Calculated properties

isolated Pb adatom on Ag(111)
functional: r2SCAN+rVV10
remark: this method missed its lab check on metal adatoms
adsorption energy from the free atom (negative if bound): -2.771 eV

amorphous In-Ga-Zn oxide (In:Ga:Zn = 1:2:1), O atom (bonded to 1 In, 1 Ga and 1 Zn; 3.16 Å from the defect) at interstitial H (charge +1; as a hydroxyl; nearest metals Zn at 2.2 Å, Zn at 2.6 Å, Ga at 2.7 Å, Ga at 2.8 Å and In at 2.9 Å)
functional: DFT (r2SCAN)
remark: such values missed their lab check; a learned potential made the glass
quadrupole coupling C_Q of ¹⁷O: 4.44 MHz
field-gradient asymmetry η: 0.66

4H-SiC in P63mc, Al on Si's site next to As on Si's site, in its lowest form at each charge
functional: DFT (r2SCAN)
remark: not checked against measurements
lowest principal value of the elastic dipole (positive if it expands the crystal) (charge 0): 7.7 eV
middle principal value of the elastic dipole (positive if it expands the crystal) (charge 0): 7.9 eV
highest principal value of the elastic dipole (positive if it expands the crystal) (charge 0): 8.0 eV

the reaction HCOOH* → HCO* + OH* on Ru(0001) precovered with 0.6 cymene per nm², 1.59 nm² cell, cymene: p-cymene
functional: RPBE//rev-vdW-DF2
remark: any barrier to entering the layer is left out
energy of the transition state relative to the gas-phase reactant: 0.52 eV

gaseous SiF(NMe2)3, name: tris(dimethylamino)fluorosilane
functional: binary-encounter-Bethe (BEB) theory on G0W0 levels//ωB97X-D3(BJ)
remark: not checked against measurements
electron energy at the peak of the ionization cross section: 76 eV

o-phase Hf$_{0.5}$Zr$_{0.5}$O$_{2}$(100) on an amorphous SiO$_{2}$ layer, Zr atom (bonded to 1 H at 2.02 Å and 6 O at 2.15 to 2.33 Å; bonded to the added H; 1.5 Å into the orthorhombic Hf0.5Zr0.5O2 from the interface) at an O vacancy with added H (charge 0; spin moment 1 μB; 0.7 Å into the orthorhombic Hf0.5Zr0.5O2 from the interface) in a stack
functional: hybrid DFT (HSE06)
remark: one small model of the interface; the alloy is an ordered stand-in
intrinsic-atomic-orbital (IAO) charge of Zr (ground state): 1.25 e

w-AlN, Li-H pair ($\mathrm{Li_{Al}}$–$\mathrm{H_{i}}$), charge 0, spin 1/2, about Cs symmetry, nucleus: Al with 4 N at 1.88 to 1.90 Å, 4.63 Å from the atom with the most spin, mean of 2 alike
functional: hybrid DFT (HSE06)
quadrupole coupling eQVzz/h of ²⁷Al: -2.09 MHz
field-gradient asymmetry η: 0.84
net spin on the atom (in its Voronoi cell): 0.003 electrons
net p spin on the atom (in its PAW sphere): 0.002 electrons
net d spin on the atom (in its PAW sphere): 0.001 electrons

trigonal W$_{2}$C in P-31m, Sn atom occupying a C lattice site (SnC), energetically preferred site among the inequivalent ones
functional: RPBE on r2SCAN geometries
remark: not checked against measurements
solution energy (against bulk Sn and diamond): 7.38 eV